Computed values

According to HSE06, the (110) face of La₂MgO₄ in No. 64 (d_slab = 12.5 Å) has a calculated bandgap of 4.39 eV. At the r2SCAN level, a (11-20) film of PtFeO2 (about 8 Å thick (on the ordered crystal's own axes), with Ni for the outermost Fe) shows a calculated bandgap of 0.00 eV. Measurements on bulk Ga2O3 (β, C2/m) find an optical gap of 4.55 eV (single crystal, (010) face, UV transmission). According to HSEsol, the (010) face of Rh2O3(II)-type gallia (d_slab = 7.5 Å) has a calculated bandgap of 2.59 eV. At the HSE06 level, the (11-20) surface of MgSn4Te5 in R-3m (8.8 Å film) shows a calculated bandgap of 1.37 eV. At the SOGGA level, the (110) surface of VCrFe2 in F-43m (6.0 Å film) (remark: doubtful) shows a calculated bandgap of 0.00 eV. At the HISS level, GeSi₅ in No. 11 shows a calculated bandgap of 1.38 eV. At the r2SCAN level, the (10-11) face of Mo₃N₂ in No. 166 (d_slab = 4.9 Å) shows a calculated bandgap of 0.00 eV. At the LDA level, the (110) face of RuSnTiV in No. 216 (d_slab = 8.9 Å) shows a calculated bandgap of 0.00 eV.